Calculations on Ag substituting for Ir in MgNbIrNi (F-43m) (1 in 8) with PET-OMat-S (machine-learned potential) yield a substitution energy of 1.7 eV.

With r2SCAN, we obtain for a selenium substitutional on silicon (Se<sub>Si</sub>) in chalcopyrite CdSiAs<sub>2</sub> (1 out of 10) a substitution energy of 2.3 eV.

With HSE06, we obtain for a lanthanum substitutional on yttrium (La<sub>Y</sub>) (site 1 of 2) in monoclinic Y<sub>3</sub>Sc<sub>2</sub>InN<sub>6</sub> (C2/m) (1 out of 9) (remark: doubtful: the cells may differ in a second way, such as a distortion that only some of them made, so their differences needn't come from the stated change) a substitution energy of 1.9 eV.

With r2SCAN, we obtain for a cadmium substitutional on lithium (Cd<sub>Li</sub>) in orthorhombic LiCaSb (Pnma) (1 out of 8) a substitution energy of 1.7 eV.

Calculations on a tungsten substitutional on vanadium (W<sub>V</sub>) (next to 3 Ge and 7 Si) in orthorhombic ordered VMoGe<sub>1.5</sub>Si<sub>2.5</sub> (Amm2) (1 out of 6) with MS-PBEl (remark: doubtful: it includes the strain energy of another functional's geometry) yield a substitution energy of 0.3 eV.

With HSE06, we obtain for a phosphorus substitutional on nitrogen (P<sub>N</sub>) (site 1 of 2) in monoclinic Ti<sub>8</sub>N<sub>3</sub>O (C2/m) (1 out of 9) a substitution energy of 3.0 eV.

Calculations on Ir substituting for Rh (site 1 of 2) in RhSi3As2 (P1) (1 in 6) with HSE06 (remark: doubtful: it includes the strain energy of another functional's geometry) yield a substitution energy of 0.1 eV.

With MS0, we obtain for a zirconium substitutional on titanium (Zr<sub>Ti</sub>) (site 3 of 4) in monoclinic Ti<sub>4</sub>Nb<sub>3</sub>VN<sub>8</sub> (Cm) (1 out of 12) (remark: doubtful: it includes the strain energy of another functional's geometry) a substitution energy of 0.3 eV.

With PBEsol, we obtain for Cd substituting for Nb in A15 Nb3Ge (Pm-3n) (1 in 24) a substitution energy of 0.8 eV.

With PET-MAD-S 1.6 (machine-learned potential), we obtain for Ga substituting for Si in CaRh2Si2 (I4/mmm) (1 in 10) a substitution energy of 0.5 eV.

With r2SCAN+D3(BJ), we obtain for a phosphorus substitutional on sulfur (P<sub>S</sub>) (site 5 of 8) in trigonal Sn<sub>3</sub>Pt<sub>2</sub>S<sub>8</sub>Se<sub>2</sub> (P3m1) (1 out of 24) a substitution energy of 0.9 eV.

Calculations on an yttrium substitutional on hafnium (Y<sub>Hf</sub>) in tetragonal HfGeO<sub>4</sub> (P4/nbm) (1 out of 8) with HSE06 yield a substitution energy of 3.0 eV.

With PBEsol+D3, we obtain for an aluminum substitutional on tin (Al<sub>Sn</sub>) (site 4 of 7) in tetragonal MgSn<sub>7</sub>O<sub>8</sub> (I4mm) (1 out of 14) (remark: doubtful: it includes the strain energy of another functional's geometry) a substitution energy of -1.4 eV.

Calculations on a cobalt substitutional on copper (Co<sub>Cu</sub>) in tetragonal La<sub>3</sub>Cu<sub>4</sub>Al<sub>4</sub> (I-42m) (1 out of 12) with PET-OMat-S (machine-learned potential) yield a substitution energy of 0.1 eV.

With HSE06, we obtain for an iodine substitutional on tellurium (I<sub>Te</sub>) in monoclinic Cs<sub>2</sub>PbTe<sub>2</sub> (C2/c) (1 out of 12) a substitution energy of -0.3 eV.

With PBEsol, we obtain for Ta substituting for Zr in Sr2ZrPbO6 (P21/c) (1 in 4) (remark: doubtful: the cell isn't fully relaxed) a substitution energy of 1.0 eV.